Within PBEsol, C54 TiSi2 [Fddd] (+1% biaxial strain in the (010) plane) is found to have a λep of 0.277 and an electron MFP at 300 K of 11.80 nm. Within PBEsol, CrB-type scandium monosilicide is found to have a λep of 0.222 and an electron MFP at 300 K of 9.277 nm. CaBa [Fd-3m] (on the lattice of BaSr) was studied in PBEsol (remark: doubtful: two programs disagree under PBEsol), where its λep equals 0.262. Within r2SCAN, Ru2IrNi2Al5 [P4mm] (-3% uniaxial strain along [100]) is found to have a λep of 0.267 and an electron MFP at 300 K of 12.29 nm. Zr3TiN4 [Pmmm] was studied in PBEsol, where its λep equals 0.776 and its electron MFP at 300 K equals 4.364 nm. Within PBEsol, WTa3 [Immm] is found to have a λep of 0.521 and an electron MFP at 300 K of 6.684 nm. Within PBEsol, MoWTa [Amm2] is found to have a λep of 0.215 and an electron MFP at 300 K of 20.57 nm. Within PBEsol, PtNbTa [Fmmm] (on the lattice of TaNbCo) is found to have a λep of 0.681 and an electron MFP at 300 K of 2.632 nm. AlAuLa [Imm2] was studied in r2SCAN, where its λep equals 0.311 and its electron MFP at 300 K equals 6.294 nm. InAg2Lu [Fm-3m] (on the lattice of ScAg2In) was studied in PBEsol, where its λep equals 0.328 and its electron MFP at 300 K equals 9.942 nm. Within r2SCAN, CuNb3 [Cmmm] is found to have a λep of 0.616 and an electron MFP at 300 K of 4.683 nm. GaPdYMg [F-43m] was studied in PBEsol (remark: doubtful: two programs disagree under PBEsol), where its λep equals 0.899. Zn2CuZr [F-43m] was studied in r2SCAN, where its λep equals 0.445 and its electron MFP at 300 K equals 6.335 nm. lanthanum trialuminide (LaAl3) [Pm-3m] was studied in r2SCAN, where its λep equals 0.531 and its electron MFP at 300 K equals 8.134 nm. MoTa [C2/m] was studied in r2SCAN, where its λep equals 0.312 and its electron MFP at 300 K equals 11.67 nm. InAgLi2 [F-43m] was studied in PBEsol, where its λep equals 0.383 and its electron MFP at 300 K equals 12.99 nm. Within r2SCAN, β-Sn [I41/amd] (+1.2% biaxial strain in the (100) plane) is found to have a λep of 0.902 and an electron MFP at 300 K of 7.732 nm. As measured, unstrained Sn (I41/amd) has an electron–phonon coupling constant of 0.72 (tunnelling). RuO2 [P42/mnm] (+1% biaxial strain in the (110) plane) was studied in r2SCAN, where its λep equals 0.543 and its electron MFP at 300 K equals 5.573 nm. Within PBEsol, AgPd [Pmmn] is found to have a λep of 0.158 and an electron MFP at 300 K of 23.55 nm. CuInYMg [F-43m] (on the lattice of MgYAgCu) was studied in r2SCAN, where its λep equals 0.367 and its electron MFP at 300 K equals 9.306 nm. Li2Pt3 [P-3m1] was studied in PBEsol (remark: doubtful: the result may have an error that comes from the set-up or the analysis), where its λep equals 1.155. Within r2SCAN, Al4CuPdCa2 [Amm2] is found to have a λep of 0.330 and an electron MFP at 300 K of 10.28 nm. Within r2SCAN, Mo5W [Cmmm] is found to have a λep of 0.387 and an electron MFP at 300 K of 13.13 nm. Within PBEsol, SnVTa [Imma] (on the lattice of TaVAl) is found to have a λep of 0.474 and an electron MFP at 300 K of 2.892 nm.